* silanol-terminated α-quartz SiO2(0001) slab (geminal SiOH: 9.7 nm⁻²), C atom (in C12H31N4W; bonded to 3 H and C; one of 6 alike) of reacted W(NtBu)2(NMe2)2 (turned into C12H31N4W (with H from the slab, on O)), coverage 0.70 per nm²: PBEsol ΔSCF on r²SCAN+rVV10 geometries (remark: its lab check passed, but had no case like this; other products may be lower) C 1s binding energy (referenced to the vacuum level of the adsorbate-free surface, calibrated to one measured line) 290.02 eV